DFT results

When ordered CdGe$_{0.5}$Si$_{0.5}$As$_2$ [No. 82] (evaluated at temperature T = 300 K) is calculated with r2SCAN+rVV10, the κ$_{lat}$ is 6.9 W/(m K), the phonon thermal conductivity of the isotopically pure crystal is 6.9 W/(m K), the phonon thermal conductivity for a grain size of 100 nm is 2.8 W/(m K), the phonon thermal diffusivity is 4.3 mm²/s, the constant-volume volumetric heat capacity ρc_v is 1.58 MJ/(m³ K) and the C$_v$-weighted anharmonic phonon linewidth as % of frequency is 1.2.
When InSbSe4 [P2/m] (at 600 K) is calculated with r2SCAN+rVV10, the third-order anharmonic force in classically sampled thermal configurations as a percent of the harmonic force is 26, the percent 4-phonon contribution to τ⁻¹ of heat-carrying phonons is 10 and the 100 × κ$_C$/(κ$_P$ + κ$_C$) is 7.
When Cu$_2$ZnSiSe$_2$S$_2$ [No. 42] is calculated with r2SCAN, the highest infrared-active longitudinal optical mode frequency is 483 cm-1.
We ran r2SCAN + SOC on conduction electrons in Cu$_2$O$_3$ [No. 43] (remark: The undoped crystal's own electrons and holes change the coefficient by 10 μV/K or more up to 10¹⁸ per cm³ at 300 K, up to 10²⁰ at 600 K and up to 10²⁰ at 900 K, and the second set's often at heavier doping and lower temperature too. Those values hang on the gap, and on giving electrons and holes the same relaxation time. r2SCAN usually makes a gap too narrow. HSE06 gives these bands a gap of 1.52 eV) and found that its peak relaxation-time-normalized power factor at 300 K is 15 ×10¹⁰ W/(m K² s), its peak relaxation-time-normalized power factor at 600 K is 32 ×10¹⁰ W/(m K² s) and its peak relaxation-time-normalized power factor at 900 K is 45 ×10¹⁰ W/(m K² s).